First-principles data

* CoNi5Zn6 in Cmmm, (010) face, 17.4 Å thick: SOGGA density of states N(E) averaged over approximately EF ± 0.2 eV 0.499 states/eV per atom